Calculated properties

compound & symmetry & system & method & remark & result \\
\hline
scandium trialuminide (Al$_3$Sc) & Pm$\bar{3}$m & Cu$_{Al}$ defect & LAK + defect scattering theory & not checked against measurements & residual resistivity in the dilute limit 4.23 μΩ cm per at.% \\
CuAl & C2/m & Ti$_{Cu}$ defect, Cu 2a site, β = 125° & LAK + defect scattering theory & not checked against measurements & residual resistivity in the dilute limit (averaged over directions) 26.7 μΩ cm per at.% \\